Computed values

Crystal, Space group, System, Functional, Remark, Result
TiB2, P6/mmm, "O migration by the interstitial mechanism, in the fastest direction, within the (001) plane, under 1 bar of O2, as if the solution stayed dilute and no compound formed", PBEsol + harmonic transition-state theory on rescaled r2SCAN geometries and vibrations, not checked against measurements, log10 of the permeability in atoms/(m s) (100 °C) -25.4; log10 of the permeability in atoms/(m s) (400 °C) -6.4; log10 of the permeability in atoms/(m s) (800 °C) 2.5
a-InGaZnO (In:Ga:Zn = 1:3:6), -, "O vacancy (charge +1; the missing O was bonded to 1 In, 1 Ga and 2 Zn; nearest metals Zn at 1.8 Å, Zn at 1.9 Å, Ga at 2.3 Å, In at 2.5 Å and Zn at 2.8 Å)", r2SCAN, not checked against measurements; a learned potential made the glass; this form is never the stable one in HSE06, "standard deviation of the whole ESR pattern from In, Ga and H hyperfine splittings 4.2 mT; standard deviation of the whole ESR pattern from In, Ga and H hyperfine splittings (without the nucleus that adds most) 3.1 mT; participation ratio of the spin (as a share of a cell of about 150 atoms) 0.064"
isolated neutral C–Ru diatomic system, -, "lowest-energy state found, separate α and β spatial orbitals", scalar-relativistic r2SCAN, -, expectation value of S² (0.45 Å apart) 0.00; expectation value of S² (0.5 Å apart) 0.00; expectation value of S² (0.6 Å apart) 0.00; expectation value of S² (0.7 Å apart) 2.00; expectation value of S² (0.8 Å apart) 0.00; expectation value of S² (0.9 Å apart) 0.00
gas-phase dissociative ionization e⁻ + TeH(SiMe3) → TeH⁺ + SiMe3 + 2 e⁻, -, -, CCSD(T)//ωB97X-D3(BJ), not checked against measurements, thermochemical threshold energy at 0 K 11.88 eV
ordered Hf0.5Zr0.5O2, P-1, "C interstitial defect, atomically ordered alloy, each species in equilibrium with its pure elemental phase", rev-vdW-DF2 with HSE06 band edges, a lower state may be missing; not checked against measurements, formation energy with Fermi level in mid gap 4.10 eV; most stable charge with Fermi level in mid gap 2 e
the gas-phase ligand exchange PtCl2(CO)2 + Al(CH3)3 → Pt(CH3)Cl(CO)2 + Al(CH3)2Cl, -, -, transition-state theory with Eckart tunneling on ωB97M-V//ωB97X-D3(BJ), "not checked against measurements; overstated, as the saddle lies below the reactants", "log10 of the rate constant in cm³ molecule⁻¹ s⁻¹ (100 °C, high-pressure limit) -15.5; log10 of the rate constant in cm³ molecule⁻¹ s⁻¹ (200 °C, high-pressure limit) -15.5; log10 of the rate constant in cm³ molecule⁻¹ s⁻¹ (300 °C, high-pressure limit) -15.4; log10 of the rate constant in cm³ molecule⁻¹ s⁻¹ (400 °C, high-pressure limit) -15.3"
amorphous In-Ga-Zn oxide (In:Ga:Zn = 3:1:2), -, "Zn atom (bonded to 4 O; 3.09 Å from the defect) at an O vacancy holding one H (charge +1; as H on metal; the missing O was bonded to 3 In; nearest metals In at 2.0 Å, In at 2.3 Å, In at 2.5 Å, Zn at 3.6 Å and In at 3.7 Å)", LAK on r2SCAN geometries, "such values missed their lab check; a learned potential made the glass; the sign means little, as η is near 1", quadrupole coupling C_Q of ⁶⁷Zn 22.8 MHz
gaseous NbO2, -, name: niobium dioxide, ωB97M-V without VV10//ωB97X-D3(BJ), -, dipole moment 5.60 D
rearranged form of amorphous SiO2 with free OH, -, 1.45 nm² surface cell, HSE06//r2SCAN+rVV10, one patch of a glass that a learned potential made, highest occupied level of the slab's upper half (relative to vacuum) -9.20 eV; lowest unoccupied level of the slab's upper half (relative to vacuum) -1.76 eV
gas-phase reaction Al(NiPr2)3 → Al(NHiPr)(NiPr2)2 + propene, -, -, PBE0-D3(BJ), not checked against measurements, activation enthalpy at 298 K (one step) 262.3 kJ/mol; activation entropy at 298 K and 1 bar (one step) -7 J/(mol K)
the aqueous cleavage of the Hf-N bond of Hf(OH)3-NH2 (a cluster model of the oxidised surface of a nitride of Hf) by HF, -, "3 further explicit waters, etchant at 1 mol/L, a path on which the metal first binds the new group", ωB97M-V/C-PCM//B3LYP-D4, "this method missed its lab check; the change with temperature is unreliable; the metal has fewer neighbors than in many solids, so may react far more easily than its film; the metal may hold too few waters; ωB97M-V's barriers on metals are below measured ones", "log10 of the Eyring rate per bond in s⁻¹ (80 °C, 1 mol/L of etchant) 2.6"
Si36O75H6 model of amorphous SiO2 with a 1:6 OH-to-Si ratio, -, "one HF molecule, at the migration bottleneck of one glass model, inside a ring with 9 Si and 9 O members, centred 2.17 Å from the nearest atom before gas insertion, tightest contact 1.73 Å from guest H to host O", r2SCAN+rVV10, the glass is a bond-switching model, length of the hop over the barrier 4.0 Å; largest net move of an atom of the glass in the hop over the barrier 0.4 Å; barrier of that single hop from its shallower side (at coarser settings) 0.18 eV; barrier of that single hop from its deeper side (at coarser settings) 0.44 eV
gas-phase dissociative ionization e⁻ + AlH3(OMe2) → AlH2(OMe2) + H⁺ + 2 e⁻, -, -, B2GP-PLYP-D3(BJ)//ωB97X-D3(BJ), not checked against measurements, thermochemical threshold energy at 0 K 17.24 eV
caesium graphite, P6/mmm, crystal structure from r2SCAN, r2SCAN + Boltzmann transport with a constant mean free path, not checked against measurements, "transverse orbital magnetoresistance Δρ/ρ (averaged over three axes, with field times mean free path at 100 T nm) 0.65 %; transverse orbital magnetoresistance Δρ/ρ (averaged over three axes, with field times mean free path at 1000 T nm) 28 %; longitudinal orbital magnetoresistance Δρ/ρ (averaged over three axes, with field times mean free path at 100 T nm) 0.50 %; longitudinal orbital magnetoresistance Δρ/ρ (averaged over three axes, with field times mean free path at 1000 T nm) 14 %"
gaseous CoF2(OH), -, name: difluoro(hydroxo)cobalt, binary-encounter-Bethe (BEB) theory on Hartree-Fock orbitals with an ωB97M-V threshold, not checked against measurements; Hartree-Fock's electronic state may differ from DFT's, peak total electron-impact ionization cross section 6.12 Å²; electron energy at the peak of the ionization cross section 118 eV
Ca3Rh8B6, Fmmm, "r2SCAN structure, axes a < b < c", HSE06, -, ballistic conductance per area (across the (001) plane) 0.269 ×10¹⁵ S/m²; ballistic conductance per area (across the (100) plane) 0.325 ×10¹⁵ S/m²; ballistic conductance per area (across the (010) plane) 0.262 ×10¹⁵ S/m²; ballistic conductance per area (across the (110) plane) 0.313 ×10¹⁵ S/m²; ballistic conductance per area (across the (101) plane) 0.323 ×10¹⁵ S/m²; ballistic conductance per area (across the (011) plane) 0.282 ×10¹⁵ S/m²
gas-phase reaction AsH2(iBu) → AsH3 + Me2C=CH2, -, -, PBE0-D3(BJ), not checked against measurements, reaction enthalpy at 298 K 84.4 kJ/mol; reaction entropy at 298 K and 1 bar 148 J/(mol K)
rutile SnO2, P42/mnm, "In on Sn's site next to interstitial H, charge 0, C1 symmetry, atom: the defect's H, with 1 O as neighbours", r2SCAN, -, "single-atom (Einstein) wavenumber (stiffest axis, with all other atoms held) 3326 cm-1; single-atom (Einstein) wavenumber (middle axis, with all other atoms held) 1149 cm-1; single-atom (Einstein) wavenumber (softest axis, with all other atoms held) 748 cm-1"
HfO2, Pca21, "Al on Hf's site, charge +1, spin 1, about C1 symmetry, nucleus: O with 1 Al at 1.94 Å and 3 Hf at 2.14 to 2.39 Å, 2.68 Å from the atom with the most spin", r2SCAN on HSE06 geometries, "a lower, rearranged state exists; the electron may be partly the host's own; the sign means little, as η is near 1", quadrupole coupling eQVzz/h of ¹⁷O -1.05 MHz
dissociative electron attachment to gas-phase SiClI3 yielding Cl⁻ and SiI3, -, -, r2SCAN-D4//ωB97X-D3(BJ), not checked against measurements, thermochemical threshold energy at 0 K 0.57 eV
interfacial Mg in the Rh(111)/Ti-TiN(111) coincidence interface (Ti-terminated TiN), -, "preferred site, area per solute 1.00 nm², surface cell ratio 16:13, relative rotation 13.9°, residual TiN strain -0.4% / -0.4%", r2SCAN, "an idealized interface, with no sites tried inside the TiN", shortest Mg-Rh distance from the solute 2.68 Å; Bader charge of the Mg solute 1.61 e; Hirshfeld magnetic moment of the Mg solute 0.00 μB; Voronoi volume of the Mg solute 14.3 Å³
c-elemental silicon, -, "complex of a H interstitial defect and substitutional Pt, charge 0, Cs symmetry, atom: the defect's H, with 1 Pt as neighbours", r2SCAN, -, "single-atom (Einstein) wavenumber (stiffest axis, with all other atoms held) 1986 cm-1; single-atom (Einstein) wavenumber (middle axis, with all other atoms held) 557 cm-1; single-atom (Einstein) wavenumber (softest axis, with all other atoms held) 552 cm-1"
surface step H2O* + Cl* ⟶ HCl* + OH* on Al3Ti(110) terminated by Al, -, -, rev-vdW-DF2, this method missed its lab check; a lower minimum lies just before the saddle, activation barrier from the separately adsorbed reactants 0.52 eV
the gas-phase oxidative addition Ru(C2H5)Cp(CO) + CH4 → RuH(C2H5)(CH3)Cp(CO), -, -, ωB97X-D3(BJ), -, reaction entropy at 298 K and 1 bar -143.9 J/(mol K); zero-point contribution to the reaction enthalpy 8.1 kJ/mol
rhodium incorporated at one lattice site of the aluminum plane that terminates the (001) surface of theta-phase CuAl2, -, structural relaxation displaces rhodium from the site, BEEF-vdW on rescaled rev-vdW-DF2 geometries, the same calculation in rev-vdW-DF2 missed its lab check on pure metals, "substitution energy (Rh taken from solid Rh, Al returned to solid Al) -0.93 eV; segregation energy (from the like site 4.7 Å deep, negative if this site is favored) 0.01 eV"
polar Pca2₁ Hf0.5Zr0.5O2 containing Ca on 9.38% of cation sites together with compensating O-site vacancies on 4.69% of O sites, -, "zero stress, single Zr15Hf14Ca3O61 SQS, lowest-energy unconstrained switching path found, 32 f.u. reversed", r2SCAN+rVV10, a more distorted form of the stress-free polar phase is lower, volume per cation site (at the transition state) 34.08 Å³; calculated band gap (at the transition state) 4.14 eV
free-standing (-111) slab of monoclinic (P21/c) ZrO2 with 5 cation layers, -, "double-sided H2O adsorption, 2 per side per 44 Å² cell", r2SCAN+rVV10, not checked against measurements, "effective coordination number in cation layer 1 (counted from the surface, mean of both faces) 6.5; effective coordination number in cation layer 2 (counted from the surface, mean of both faces) 6.7; effective coordination number in cation layer 3 (counted from the surface, mean of both faces) 6.7"
CH3O(ads) on Co(0001), -, surface cell area 0.85 nm², RPBE//rev-vdW-DF2, "not checked against measurements; a forced packing, past saturation", "mean formation energy per adsorbate (11.8 per nm², against CH4(g), H2O(g) and H2(g)) 2.32 eV"
gas-phase dissociative ionization e⁻ + SiCl(NHMe) → SiCl⁺ + NHMe + 2 e⁻, -, -, r2SCAN-D4//ωB97X-D3(BJ), not checked against measurements, thermochemical threshold energy at 0 K 11.55 eV
an isolated pair of neutral Mn and Hf atoms, -, "lowest electronic state found, relative to the separate atoms", scalar-relativistic Hartree-Fock, not checked against measurements, interaction energy (0.3 Å apart) 9915.5 eV; interaction energy (0.35 Å apart) 6586.3 eV; interaction energy (0.4 Å apart) 4458.3 eV; interaction energy (0.45 Å apart) 3090.2 eV; interaction energy (0.5 Å apart) 2200.7 eV; interaction energy (0.6 Å apart) 1186.2 eV
Ca/Nb co-substituted wurtzite GaN with cation-site fractions of 16.7% Ca and 8.33% Nb, -, "no applied stress, one SQS realization with cell contents Ga36Ca8Nb4N48", r2SCAN, not checked against measurements, longitudinal sound speed along c at open circuit 6.94 km/s
borophosphosilicate glass with three B and two P to 14 Si (modelled as Si28B6P4O75), -, "reaction B-O + NH3 → B-NH2 + H-O of one molecule with one B-O bond, at one 1.36 Å bond picked as typical, with the attacked B bonded to 3 O, and the leaving O to 1 B and 1 Si at an angle of 127° to the bond, before the molecule comes", r2SCAN+rVV10, the glass is a bond-switching model, Bader charge of the attacked B 2.42 e; Bader charge of the leaving O -1.62 e